Computed values

## alpha-quartz SiO2 in P3221, Zr–Sn complex (Zr_Si–Sn_Si), charge +1, spin 1/2, about C1 symmetry, nucleus: O with 1 Sn at 2.01 Å and 1 Zr at 2.33 Å, with the most spin
HSE06 results
l = 1 component of the spin population in the atom's PAW sphere: 0.736 electrons

## reaction Ru(cymene)(chd)* + O* → Ru(cymene)* + cyclo[CH(O)CH2CH2CHCHCH]* on Ru(10-11), chd: 1,3-cyclohexadiene, cymene: p-cymene
r2SCAN+rVV10//rev-vdW-DF2 results
remark: this method puts whole depositions too far uphill
reaction energy with each species adsorbed separately: -2.48 eV

## bare Pd(111), F atom (bonded to 3 Pd of the surface; one of 2 alike) of reacted XeF2 (split into Xe (on Pd) and 2 × F (on Pd)), coverage 0.95 per nm²
r2SCAN on r2SCAN+rVV10 geometries results
remark: other products may be lower
Bader charge on F in the ground state: -0.63 e
Bader charge of F with the core hole (hole charge included): -0.05 e
Bader electron gain ΔN of the adsorbate in response to core ionization (overestimates the transferred charge): 0.44

## monoclinic HfO2 in P21/c, Re on Hf's site
r2SCAN results
remark: the spin is unsure
number of unpaired electrons (q = -4): 1

## gaseous Mo(PMe3), name: (trimethylphosphine)molybdenum
ωB97M-V//ωB97X-D3(BJ) results
proportion of Mo 5s character in the extra electron's orbital at the fragmented anion geometry: 95 %
r_rms of the excess-electron orbital (fragmented anion): 2.8 Å

## isolated slab with 6 metal-atom layers built from bulk P21/c ZrO2 in the (-111) orientation, Sc-doped in the first subsurface cation layer, 2 Sc on Zr sites and 1 oxygen vacancy per 44 Å², unpassivated
one-shot HSE06 on r2SCAN+rVV10 orbitals and geometries results
remark: the same calculation in r2SCAN+rVV10 missed its lab check; includes a move of the O vacancy to the surface
E_seg (vs. film center, < 0 favorable): -0.291 eV per Sc

## anatase (TiO2), Cr dopant on a Ti site, spin-polarized, total moment 1 μB at charge state +3 and 2 μB at charge state +2
HSE06 results
remark: the same atoms are lower as another defect; the spin is unsure; the host itself traps this carrier about as well
triple donor level (+3/+2) above Ev: 0.62 eV
triple donor level (+3/+2) below Ec: 3.05 eV

## amorphous In-Ga oxide (In:Ga = 3:1), O atom (bonded to 2 In and 1 Ga; 2.93 Å from the defect) at an O vacancy (charge +2; the missing O was bonded to 2 In and 2 Ga; nearest metals Ga at 2.0 Å, Ga at 2.1 Å, In at 2.6 Å, In at 2.7 Å and In at 3.6 Å)
HSE06 on r2SCAN geometries results
remark: such values missed their lab check; a learned potential made the glass
¹⁷O quadrupolar coupling constant C_Q: 6.21 MHz

## zinc-blende GaP in F-43m, Mg on Ga's site next to interstitial H, charge 0, Cs symmetry, local vibrational mode: the 3rd highest of 6
HSE06 at r2SCAN's lattice results
remark: the cell may be too small
harmonic vibrational frequency (64-site supercell, single k-point): 505 1/cm

## the reaction CH3OH* → CH2OH* + H* on Rh(211) precovered with 1.7 (EtCp) per nm², 1.78 nm² cell
optB88-vdW//rev-vdW-DF2 results
remark: the same calculation in rev-vdW-DF2 missed its lab check on clean surfaces' barriers; any barrier to entering the layer is left out
transition-state level on the energy profile, with the gas-phase reactant as zero: -0.16 eV

## a-InGaO (In:Ga = 2:1), metal with the most spin at an O vacancy holding one H (charge 0; with one electron trapped on metals)
HSE06 on r2SCAN geometries results
remark: not checked against measurements; a learned potential made the glass; this method's Ga and In couplings were 30 to 70% too small in two measured radicals; the isotropic part lacks core polarization; such forms are almost never the stable ones; most sites may ionize in a larger cell; some sites aren't minima in HSE06; some sites have a separate and much higher structure than the next lower charge's
isotropic part of the ¹¹⁵In hyperfine tensor, mean over 5 sites where that is In: 4382 MHz
minimum isotropic ¹¹⁵In hyperfine coupling constant among 5 sites where that atom is In: 3270 MHz
¹¹⁵In isotropic hyperfine constant A_iso (highest of the 5 sites at which that atom is In): 5544 MHz
spread (1σ) of the ¹¹⁵In Fermi contact coupling constant over 5 sites where that is In: 1032 MHz

## adsorbate-free W(110), band of the skeletal bend at N bonded to two C and two W (mixed with the rock of CH3 bonded to N; the highest in wavenumber of 3 such; one mode per cell) at the reacting site after the step SiMe3(NMe2) → SiMe3* + NMe2*, 1.1 nm² surface cell
PBEsol results
remark: such values missed their lab check in r2SCAN+rVV10; the product may have lower forms
harmonic vibrational wavenumber ν̃: 502 1/cm

## H adsorbed on clean NbN(100), coverage 1.3 nm⁻², reaction H(g) → H(surface), 0.78 nm² supercell
r2SCAN+rVV10 results
remark: not checked against measurements
mean energy of reaction for building up this coverage from zero: -2.40 eV

## the gas-phase protolysis BBr2OCH3 + CH3OH → BBr(OCH3)2 + HBr
ωB97M-V//ωB97X-D3(BJ) results
enthalpy change of the reaction at 298 K: -68.2 kJ mol⁻¹
ΔrG(100 °C, 1 bar): -59.6 kJ mol⁻¹
ΔrG(200 °C, 1 bar): -57.2 kJ mol⁻¹
ΔrG(300 °C, 1 bar): -54.9 kJ mol⁻¹
ΔrG(400 °C, 1 bar): -52.6 kJ mol⁻¹

## acetic acid adsorbed on Ge(100)-(2×1), with one SH and one H on each dimer, and every SH on the same side of the row, molecularly adsorbed at 0.78 per nm²
r2SCAN+rVV10 results
d_min(H···O) for S-H···O hydrogen bonds donated by the surface: 2.03 Å
largest change in C-O bond length on adsorption: -0.025 Å
largest change in O-H bond length on adsorption: 0.020 Å
largest change in C-H bond length on adsorption: 0.005 Å

## Mo substituting for Al at the Σ3 (111)[1-10] symmetric tilt grain boundary in IrAl with the CsCl structure, substituted for Al where the boundary is most open, one solute atom per 0.62 nm² of grain boundary
r2SCAN results
remark: not checked against measurements
bulk-to-segregation-site energy difference for the solute, substitutional in bulk IrAl as reference (negative = exothermic segregation): -2.37 eV